Simulation summary

| formula | symmetry | case | functional | remark | result |
|---|---|---|---|---|---|
| monoclinic Ba₂ZnO₃ | C2/c, No. 15 | iron-on-zinc substitution, 1 out of 4 | WC | - | total magnetization of the cell 4 Bohr magnetons; maximum spin magnetic moment on a single atom 3.346 Bohr magnetons |
| monoclinic SrBiO₂Cl | P2₁/m, No. 11 | neutral native chlorine interstitial, 30-atom supercell | DFT-r2SCAN | - | total magnetization of the cell 1 Bohr magnetons; maximum spin magnetic moment on a single atom 0.159 Bohr magnetons |
| monoclinic Mg₂Cd₃HgS₆ | Cm, No. 8 | arsenic-on-sulfur substitution (next to 3 Cd and 1 Mg), 1 out of 18 | DSH | - | total magnetization of the cell 1 Bohr magnetons; maximum spin magnetic moment on a single atom 0.386 Bohr magnetons |
| delafossite LaCuO2 | R-3m | Na substituting for La, 1 in 8 | DFT-PBEsol | - | total magnetization of the cell 1.996 Bohr magnetons; maximum spin magnetic moment on a single atom 0.157 Bohr magnetons |
| triclinic GaAlS₃ | P1, No. 1 | neutral aluminum vacancy (4-fold site), 30-atom supercell | DFT (LDA) | - | total magnetization of the cell 1 Bohr magnetons; maximum spin magnetic moment on a single atom 0.515 Bohr magnetons |
| D019 trititanium aluminide | - | strontium-on-titanium substitution, 1 out of 18 | DFT-PBEsol | - | total magnetization of the cell 0.001 Bohr magnetons; maximum spin magnetic moment on a single atom 0.000 Bohr magnetons |
| tetragonal CrIr₂Rh | I-4m2, No. 119 | neutral iridium vacancy (site 1 of 2), 32-atom supercell | r2SCAN+rVV10 | doubtful | total magnetization of the cell 15.87 Bohr magnetons |
| hexagonal lanthanum oxide | P-3m1, No. 164 | silicon-on-oxygen substitution (6-fold site), 1 out of 18 | BLYP | - | total magnetization of the cell 2 Bohr magnetons; maximum spin magnetic moment on a single atom 0.957 Bohr magnetons |
| rhombohedral Ag₃TiF₇ | R3m, No. 160 | neutral native fluorine interstitial, 33-atom supercell | DFT-r2SCAN | - | total magnetization of the cell 1 Bohr magnetons; maximum spin magnetic moment on a single atom 0.227 Bohr magnetons |
| SnGe7Se7Te | Pmm2 | neutral Se vacancy (site 3 of 5), 32-atom cell | DFT-r2SCAN | - | total magnetization of the cell 0.000 Bohr magnetons; maximum spin magnetic moment on a single atom 0.000 Bohr magnetons |
| Rb5CoTeO2 | P4/mmm | neutral Rb vacancy (10-fold site), 36-atom cell | DD-r2SCANH | - | total magnetization of the cell 9 Bohr magnetons |
| monoclinic ZnVF₅ | C2/c, No. 15 | neutral zinc vacancy, 28-atom supercell | DFT-PBEsol | - | total magnetization of the cell 6 Bohr magnetons; maximum spin magnetic moment on a single atom 1.226 Bohr magnetons |
| monoclinic AlICl₆ | P2₁, No. 4 | tellurium-on-iodine substitution, 1 out of 6 | PBEsol+D3 | - | total magnetization of the cell 1 Bohr magnetons; maximum spin magnetic moment on a single atom 0.629 Bohr magnetons |
| D03 triiron silicide | - | beryllium-on-silicon substitution, 1 out of 8 | r2SCAN+rVV10 | doubtful | total magnetization of the cell 52.67 Bohr magnetons |
| cubic MgZn₃S₄ | P-43m, No. 215 | arsenic-on-sulfur substitution, 1 out of 16 | DFT-r2SCAN | - | total magnetization of the cell 1 Bohr magnetons; maximum spin magnetic moment on a single atom 0.359 Bohr magnetons |
| alpha-quartz silica | - | antimony-on-silicon substitution, dopant: Sb, 11.1% | DFT-r2SCAN | - | total magnetization of the cell 1 Bohr magnetons; maximum spin magnetic moment on a single atom 0.230 Bohr magnetons |